LAK on r2SCAN geometries predicts that an In atom (neighbours O at 2.11, 2.13, 2.15, 2.20 and 2.34 Å; nearest metal Ga at 2.96 Å; 2.34 Å from the defect) at an O vacancy (charge +1; the missing O was bonded to 4 In; nearest metals In at 1.9 Å, In at 2.3 Å, In at 2.5 Å, In at 2.7 Å and In at 3.6 Å) in amorphous InGaZnO_x (In/Ga/Zn molar ratio 2/1/1) (remark: not checked against measurements; a learned potential made the glass; the isotropic part lacks core polarization; this form is never the stable one in HSE06) has an a_iso(¹¹⁵In) of 234 MHz, a ¹¹⁵In hyperfine coupling tensor principal component (smallest in magnitude) of 212 MHz, a ¹¹⁵In HFCC (intermediate-magnitude principal component) of 215 MHz and a strongest principal hyperfine coupling to the indium-115 nucleus of 274 MHz. HSE06 on r2SCAN geometries gives an In atom (neighbours O at 2.12, 2.14, 2.16, 2.16, 2.25 and 2.33 Å; nearest metal Ga at 3.08 Å; 4.63 Å from the defect) at an O vacancy (charge +1; the missing O was bonded to 1 In, 1 Ga and 1 Zn; nearest metals Ga at 1.7 Å, In at 2.2 Å, Zn at 3.0 Å, Zn at 3.4 Å and Zn at 3.8 Å) in low-density a-InGaZnO₄ model with ρ = 5.24 g·cm⁻³ (remark: not checked against measurements; a learned potential made the glass; this method's Ga and In couplings were 30 to 70% too small in two measured radicals; the isotropic part lacks core polarization; this form is never the stable one in HSE06) an a_iso(¹¹⁵In) of -14.7 MHz, a ¹¹⁵In hyperfine coupling tensor principal component (smallest in magnitude) of -14.4 MHz, a ¹¹⁵In HFCC (intermediate-magnitude principal component) of -14.6 MHz and a strongest principal hyperfine coupling to the indium-115 nucleus of -15.0 MHz. HSE06 on r2SCAN geometries gives the metal with the most spin at an O vacancy holding one H (charge 0; with one electron trapped on metals) in amorphous In-Ga oxide (In:Ga = 1:1) (remark: not checked against measurements; a learned potential made the glass; this method's Ga and In couplings were 30 to 70% too small in two measured radicals; the isotropic part lacks core polarization; such forms are almost never the stable ones; some sites may ionize in a larger cell) an isotropic ¹¹⁵In hyperfine coupling (mean over 4 sites where that is In) of 6158 MHz, a minimum isotropic ¹¹⁵In hyperfine coupling constant among 4 sites where that atom is In of 3401 MHz, a ¹¹⁵In isotropic hyperfine constant A_iso (highest of the 4 sites at which that atom is In) of 8359 MHz and a scatter (1σ) of the isotropic ¹¹⁵In hyperfine coupling (over 4 sites where that is In) of 2342 MHz. HSE06 on r2SCAN geometries gives an In atom (neighbours O at 2.13, 2.15, 2.15, 2.22, 2.24 and 2.26 Å; nearest metal Zn at 2.97 Å; 4.42 Å from the defect) at interstitial H (charge 0; as H on metal; nearest metals Zn at 1.7 Å, In at 2.3 Å, In at 2.5 Å, In at 3.1 Å and Zn at 3.2 Å) in amorphous In-Ga-Zn oxide (In:Ga:Zn = 5:1:6) (remark: a learned potential made the glass; the structure isn't a minimum in HSE06; this method's Ga and In couplings were 30 to 70% too small in two measured radicals; the isotropic part lacks core polarization; this form is never the stable one in HSE06) an a_iso(¹¹⁵In) of -28.9 MHz, a ¹¹⁵In hyperfine coupling tensor principal component (smallest in magnitude) of -26.2 MHz, a ¹¹⁵In HFCC (intermediate-magnitude principal component) of -29.8 MHz and a strongest principal hyperfine coupling to the indium-115 nucleus of -30.6 MHz. LAK on r2SCAN geometries predicts that an In atom (neighbours O at 2.11, 2.13, 2.14, 2.17 and 2.30 Å; nearest metal In at 3.19 Å; 4.36 Å from the defect) at an O vacancy (charge +1; the missing O was bonded to 2 In and 1 Ga; nearest metals In at 1.7 Å, Ga at 2.0 Å, In at 2.3 Å, In at 3.0 Å and In at 3.4 Å) in amorphous In-Ga-Zn oxide (In:Ga:Zn = 3:1:1) (remark: not checked against measurements; a learned potential made the glass; it may ionize in a larger cell; the isotropic part lacks core polarization; this form is never the stable one in HSE06) has an a_iso(¹¹⁵In) of 87.0 MHz, a ¹¹⁵In hyperfine coupling tensor principal component (smallest in magnitude) of 84.0 MHz, a ¹¹⁵In HFCC (intermediate-magnitude principal component) of 85.0 MHz and a strongest principal hyperfine coupling to the indium-115 nucleus of 91.0 MHz. LAK on r2SCAN geometries gives an In atom (neighbours O at 2.06, 2.08 and 2.08 Å; nearest metal Zn at 3.07 Å; 1.89 Å from the defect) with the most spin in its sphere at an O vacancy holding one H (charge 0; as H on metal; the missing O was bonded to 2 In and 2 Zn; nearest metals In at 1.9 Å, In at 2.2 Å, Zn at 2.3 Å, Zn at 2.5 Å and In at 3.5 Å) in amorphous InGaZnO_x (In/Ga/Zn molar ratio 1/1/4) (remark: not checked against measurements; a learned potential made the glass; it may ionize in a larger cell; the isotropic part lacks core polarization; this form is never the stable one in HSE06) an a_iso(¹¹⁵In) of 2395 MHz, a ¹¹⁵In hyperfine coupling tensor principal component (smallest in magnitude) of 2308 MHz, a ¹¹⁵In HFCC (intermediate-magnitude principal component) of 2312 MHz and a strongest principal hyperfine coupling to the indium-115 nucleus of 2564 MHz. HSE06 on r2SCAN geometries predicts that an In atom (neighbours O at 2.06, 2.10, 2.17, 2.20 and 2.44 Å; nearest metal In at 3.29 Å; 1.91 Å from the defect) at an O vacancy (charge +1; the missing O was bonded to 4 In; nearest metals In at 1.9 Å, In at 2.2 Å, In at 2.3 Å, In at 2.6 Å and In at 3.6 Å) in am-In₂O₃ (remark: not checked against measurements; a learned potential made the glass; it may ionize in a larger cell; this method's Ga and In couplings were 30 to 70% too small in two measured radicals; the isotropic part lacks core polarization; this form is never the stable one in HSE06) has an a_iso(¹¹⁵In) of 810 MHz, a ¹¹⁵In hyperfine coupling tensor principal component (smallest in magnitude) of 783 MHz, a ¹¹⁵In HFCC (intermediate-magnitude principal component) of 784 MHz and a strongest principal hyperfine coupling to the indium-115 nucleus of 863 MHz. HSE06 on r2SCAN geometries predicts that an In atom (neighbours O at 2.08, 2.13, 2.18, 2.28, 2.29 and 2.30 Å; nearest metal In at 3.26 Å; 4.43 Å from the defect) at an O vacancy (charge +1; the missing O was bonded to 2 In and 2 Ga; nearest metals Ga at 1.8 Å, Ga at 2.2 Å, In at 2.5 Å, In at 2.6 Å and In at 3.6 Å) in amorphous In-Ga oxide (In:Ga = 3:1) (remark: not checked against measurements; a learned potential made the glass; it may ionize in a larger cell; this method's Ga and In couplings were 30 to 70% too small in two measured radicals; the isotropic part lacks core polarization; this form is never the stable one in HSE06) has an a_iso(¹¹⁵In) of 85.0 MHz, a ¹¹⁵In hyperfine coupling tensor principal component (smallest in magnitude) of 84.0 MHz, a ¹¹⁵In HFCC (intermediate-magnitude principal component) of 84.0 MHz and a strongest principal hyperfine coupling to the indium-115 nucleus of 88.0 MHz.